Calculated properties

We ran r2SCAN on Ba4As2Te (Fd-3m, #227) and found that its density is 4.00 g/cm³, its energy above competing phases is 76 meV/atom and its cohesive energy is 3.80 eV/atom.